First-principles data

At the rev-vdW-DF2//r²SCAN+rVV10 level, the etch step (*O)2SiF2 + HF(g) + NH3(g) → (*O)SiF3 + *OH + NH3(g) (HF breaking the Si-O back bond, with NH3 as the proton's relay; once the site has reacted with 1 HF) on SiO2(101) (α-cristobalite) with a surface hydroxyl density of 4.9 nm⁻² in the form of single silanols (1.63 nm² slab cell) (remark: not checked against measurements; a proton is already shared or passed in the adsorbed state) shows a co-adsorption energy of both molecules before reaction (negative if bound) of -1.65 eV.

According to r²SCAN+rVV10, the etch step (*N)2(*NH)SiF + HF(g) + iPrOH(g) → (*N)2SiF2···*NH2 + CH3(CH(CH3)(OH))(g) (HF adding across the Si-N back bond (to *NH), with iPrOH as the proton's relay) on β-phase Si3N4(0001) with mixed surface termination, 6.0 NH2 plus 6.0 NH per nm² (1.50 nm² slab cell) (remark: not checked against measurements) has a co-adsorption energy of both molecules before reaction (negative if bound) of -1.44 eV, a reaction energy (from the separated reactants to the separated products) of 0.07 eV, a reaction energy (from the separated reactants to the adsorbed products, before desorption) of -0.66 eV and a desorption energy of the gaseous product of 0.73 eV.

At the HSE06-D3(BJ)//r²SCAN+rVV10 with a CCSD(T) cluster correction level, the etch step (*Si)(*SiH)2SiH + H2O(g) + NH3(g) → (*Si)(*SiH)2Si(OH) + H2(g) + NH3(g) (H2O replacing H, with NH3 as the proton's relay) on (110) surface of silicon with every outermost atom terminated by a single hydrogen atom (A_cell = 1.25 nm²) (remark: not checked against measurements) shows a co-adsorption energy of both molecules before reaction (negative if bound) of -0.51 eV, a reaction energy (from the separated reactants to the separated products) of -0.54 eV, a reaction energy (from the separated reactants to the adsorbed products, before desorption) of -0.63 eV and a desorption energy of both gaseous products of 0.09 eV.

At the rev-vdW-DF2//r²SCAN+rVV10 level, the reaction N-GaMe2* + NH3 + NH3 → N-GaMe(NH2)* + CH4 + NH3 (co-reactant's ligand exchange; following N-H* + GaMe3 → N-GaMe2* + CH4; the grafted Ga is bonded to one N and one NH2 of the surface) on GaN(10-10) passivated with one NH2 group per top-layer Ga and one H atom per top-layer N (A_cell = 0.99 nm²) (remark: not checked against measurements) shows a co-adsorption energy of both molecules before reaction (negative if bound) of -0.86 eV, a reaction energy (from the separated reactants to the separated products) of -0.10 eV, a reaction energy (from the separated reactants to the separated products, at the best site found) of -0.74 eV, a reaction energy (from the separated reactants to the adsorbed products, before desorption) of -0.75 eV and a desorption energy of both gaseous products of 0.64 eV.